{"compound": "DyNbO4", "space_group": "I41/a", "system": "interstitial Nb, in the growth that favours it most", "method": "r2SCAN with HSE06 band edges", "formation energy (charge +5, Fermi level at VBM) [eV]": -13.64, "formation energy (charge +4, Fermi level at VBM) [eV]": -10.54, "formation energy (charge +3, Fermi level at VBM) [eV]": -7.66, "formation energy (charge +2, Fermi level at VBM) [eV]": -4.37, "formation energy (charge +1, Fermi level at VBM) [eV]": -0.92, "formation energy (charge 0, Fermi level at VBM) [eV]": 3.44}